Simulation summary

Compound  Symmetry  System  Method  Remark  Result
4H-carborundum  -  sulfur atom occupying a silicon lattice site, ground-state configuration in each charge state  hybrid DFT (HSE06)  the same atoms are lower as another defect; not checked against measurements  change in formation energy at a hydrostatic volume change of -1.5% (charge +1, Fermi level at the valence band top) 31 meV; change in formation energy at a hydrostatic volume change of +1.5% (charge +1, Fermi level at the valence band top) -36 meV; change in formation energy at +2% biaxial strain in the (001) plane (charge +1, Fermi level at the valence band top) -117 meV; change in formation energy at -1% strain under uniaxial stress along [100] in the most favourable orientation (charge +1, Fermi level at the valence band top) 37 meV; change in formation energy at +1% strain under uniaxial stress along [100] in the most favourable orientation (charge +1, Fermi level at the valence band top) -38 meV
reaction MoBr* → Mo* + Br* on Si-terminated tetragonal MoSi2(112) precovered with 7.3 Si per nm²  -  A = 1.24 nm²  rev-vdW-DF2  this method missed its lab check on clean surfaces' barriers; the surface itself rearranges; the layer rearranges into a lower form than its reference; the search may have missed a lower arrangement of the layer; only an estimate, as no saddle converged  reverse activation barrier from the separately adsorbed products 0.22 eV
Si-Si bond cleavage in Si(OH)<sub>3</sub>-SiH<sub>3</sub> (a cluster model of silicon) by F⁻ in aqueous solution  -  with 3 extra explicit water molecules and 1 M etchant, via an associative route  r2SCAN-D4/SMD//B3LYP-D4  this method missed its lab check  Gibbs energy barrier at 25 °C (largest rise from the reactants or any minimum reached first) 46.4 kJ/mol; log10 of the Eyring rate per bond in s⁻¹ (25 °C, 1 mol/L of etchant) 4.7
β-Si3N4(0001) with 6.0 NH2 and 6.0 NH per nm²  -  band of the N-H stretch of weakly hydrogen-bonded NH bonded to two Si (one mode per cell) at the reacting site before the step N-H* + SiMe2(NMe2)2 → N-SiMe2(NMe2)* + HNMe2, 1.5 nm² cell  r2SCAN+rVV10  not checked against measurements  infrared intensity (per cell, field normal to the surface) 11 km/mol
tetragonal (P42/nmc) HfO2 with Yb on 12.5% of the cation sites and compensating vacancies on 3.12% of the O sites  -  stress-free, one quasi-random Hf28Yb4O62 cell  HSE06 on r2SCAN+rVV10 geometries  the same calculation in r2SCAN+rVV10 missed its lab check; the tetragonal cell is distorted, and is tetragonal only on average  energy relative to the polar Pca21 phase -7.6 meV per formula unit
acetylacetone (enol) adsorbed on amorphous SiO2 with 4.1 OH per nm²  -  intact molecule, surface coverage 0.69 nm^-2  r2SCAN+rVV10  one small patch, and a learned potential made the glass; the surface is metastable, as it has a lower form  shortest hydrogen bond (O-H···O, from the surface's H to the acceptor) 1.68 Å; largest change in C-O bond length on adsorption 0.020 Å; largest change in C-C bond length on adsorption -0.011 Å
AlHI(a) → AlI(a) + H(a) on the Al-terminated (110) face of Al<sub>3</sub>Ti  -  -  r2SCAN+rVV10//rev-vdW-DF2  the same calculation in rev-vdW-DF2 missed its lab check  activation barrier from the adsorbed reactant 0.41 eV
hydroxylated monoclinic HfO2(-111), with 2.3 terminal OH and 2.3 bridging OH per nm²  -  reaction O-H* + SiCl4 → O-SiCl3* + HCl (first ligand exchange), 1.31 nm² cell  r2SCAN+rVV10  not checked against measurements  reaction energy (from the separated reactants to the separated products) -1.31 eV; reaction energy (from the separated reactants to the adsorbed products, before desorption) -1.66 eV; desorption energy of the gaseous product 0.35 eV
W5Si3  I4/mcm  W on Si's site, site of multiplicity 4 and symmetry 422  r2SCAN + dilute-defect thermodynamics  not checked against measurements  effective (Arrhenius) formation energy at 300 °C (stoichiometric crystal) 1.55 eV; effective (Arrhenius) formation energy at 300 °C (0.2 at.% excess Si) 2.88 eV; effective (Arrhenius) formation energy at 300 °C (0.2 at.% excess W) 1.05 eV
CH<sub>3</sub> adsorbate on NbSi<sub>2</sub>(10-12), Si-terminated  -  -  detailed balance with unit sticking on RPBE//rev-vdW-DF2  the same calculation in rev-vdW-DF2 missed its lab check on binding energies  log10 of the desorption rate constant in s⁻¹ (200 °C) -3.7; log10 of the desorption rate constant in s⁻¹ (300 °C) -0.2; log10 of the desorption rate constant in s⁻¹ (400 °C) 2.3
wurtzite GaN with Sc on 33.3% of the cation sites, with the dopants confined to every second basal plane  -  stress-free, Ga32Sc16N48 cell  DFT (LDA)  -  lattice constant a 3.263 Å; lattice constant c 5.184 Å
a-In-Zn-O (cation ratio In:Zn = 1:3)  -  In atom (bonded to 5 O at 2.08 to 2.33 Å), non-defective cell, melt-quench realization 3  r2SCAN with semicore states  such values missed their lab check, which had only other elements; a learned potential made the glass  quadrupole coupling C_Q of ¹¹⁵In -293 MHz
the transition state for diffusion of H into the Mo(110) surface  -  the most weakly bound atom of an adsorbed layer of 14.3 H atoms/nm² (8 per cell), with the others left on the surface, between its most stable site up to 2.15 Å deep and that 2.15 to 4.3 Å deep  rev-vdW-DF2  -  height of H above the clean surface's top atoms -2.09 Å; distance from H to the nearest Mo 1.77 Å; distance from H to the nearest other H of the layer 3.61 Å; Bader charge of H -0.46 e
H_i near the SiO<sub>2</sub>/4H-SiC interface, polar (0001) and (000-1) faces  -  2.0 Å into the amorphous SiO2 from interface 2, the C face, (000-1), of 4H-SiC against SiO2, bonded to 1 O at charge +1, bonded to 1 C at charge -1  HISS  one site in one model; a metastable level in HSE06; the H stays a proton, with its electrons on the stack's own atoms; its depth differs with its charge; the same calculation in HSE06 missed its lab check  transition level above valence band of 4H-SiC (0/-1) 1.70 eV
columbium  Im-3m  freestanding nanowire (growth direction [100], diameter 1.32 nm), 25-atom repeat unit  PBEsol + non-self-consistent spin-orbit coupling on rescaled r2SCAN geometries  functionals differ widely on its moments  density of states at the Fermi level 1.60 states/(eV atom)
gaseous SiF3(OEt)  -  name: ethoxytrifluorosilane  r2SCAN-D4//ωB97X-D3(BJ)  not checked against measurements  vertical ionization energy 11.26 eV; adiabatic ionization energy 10.44 eV
polar orthorhombic (Pca21) ZrO2 with Sn on 3.12% of the cation sites and uncompensated vacancies on 1.56% of the O sites  -  stress-free, one quasi-random Zr31SnO63 cell, uniform polarization reversal through the tetragonal structure  r2SCAN+rVV10  -  volume per cation site (at the transition state) 34.09 Å³; calculated band gap (at the transition state) 3.07 eV
I-transfer step from adsorbed SiI<sub>3</sub>CH<sub>3</sub> to the Cu(111) surface, SiI<sub>3</sub>CH<sub>3</sub>* → SiI<sub>2</sub>CH<sub>3</sub>* + I*  -  -  rev-vdW-DF2  not checked against measurements  reaction energy (each species adsorbed separately) -0.55 eV
wurtzite gallium mononitride  P6<sub>3</sub>mc  defect pair of an iron atom occupying a gallium lattice site and a vacancy on the nitrogen sublattice, charge +1, spin 5/2, about Cs symmetry, nucleus: Ga with 3 N at 1.93 to 1.94 Å, 3.21 Å from the atom with the most spin, mean of 2 alike  hybrid DFT (HSE06)  the isotropic part lacks core polarization  isotropic ⁶⁹Ga hyperfine coupling a 20.1 MHz; axial ⁶⁹Ga hyperfine coupling b (A∥ = a + 2b) 2.11 MHz
bare m-ZrO<sub>2</sub>(001) surface  -  etch step *Zr + *OH + HF(g) → *Zr-F + H2O(g) (HF turning OH into H2O; once the site has reacted with 1 HF), cell area 1.07 nm²  rev-vdW-DF2//r2SCAN+rVV10  not checked against measurements; the surface is metastable, as it has a lower form  adsorption energy before reaction (negative if bound) -0.74 eV; reaction energy (from the separated reactants to the separated products) 0.72 eV; reaction energy (from the separated reactants to the separated products, at the best site found) -0.16 eV; reaction energy (from the separated reactants to the adsorbed products, before desorption) -0.90 eV
c-boron nitride  -  oxygen atom occupying a nitrogen lattice site, charge 0, spin 1/2, about Td symmetry, nucleus: O with 4 B at 1.65 Å, part of the defect, 1.65 Å from the atom with the most spin  hybrid DFT (HSE06)  this charge is never the stable one; may not be the lowest state of this charge; not fully relaxed; the cell is far too small for this state  isotropic ¹⁷O hyperfine coupling a -189 MHz; axial ¹⁷O hyperfine coupling b (A∥ = a + 2b) 0.00 MHz; quadrupole coupling eQVzz/h of ¹⁷O 0.00 MHz; net spin on the atom (in its Voronoi cell) 0.019 electrons; net s spin on the atom (in its PAW sphere) 0.018 electrons; net p spin on the atom (in its PAW sphere) -0.004 electrons
(0001)-oriented α-Al<sub>2</sub>O<sub>3</sub> with a hydroxylated surface (15.3 bridging OH sites/nm²)  -  band of the O-H stretch of hydrogen-bonded OH bonded to two Al and Hf (the lower in wavenumber of 2 such; one mode per cell) at the reacting site after the step O-HfCl3* + H2O → O-HfCl2(OH)* + HCl (earlier: HfCl4 binds at O-H and loses Cl as HCl), simulation cell of 1.4 nm²  DFT (PBEsol)  the product may have lower forms  mean length of the stretching bonds 1.004 Å
gaseous MoOBr3⁺  -  singlet, cation of: tribromooxomolybdenum  ωB97X-D3(BJ)  -  Hirshfeld charge on the Mo atom 0.80 e; Hirshfeld charge on the O atom -0.17 e; Hirshfeld charge on each Br atom 0.12 e
Si(111) terminated with one F per outermost Si atom  -  etch step (*Si)3Si• + XeF2(g) → (*Si)3SiF + XeF(g) (the dangling bond taking F from XeF2), cell area 1.15 nm²  HSE06-D3(BJ)//r2SCAN+rVV10 with a ωB97M-V cluster correction  not checked against measurements  adsorption energy before reaction (negative if bound) -0.17 eV; reaction energy (from the separated reactants to the separated products) -3.37 eV; reaction energy (from the separated reactants to the adsorbed products, before desorption) -3.49 eV; desorption energy of the gaseous product 0.12 eV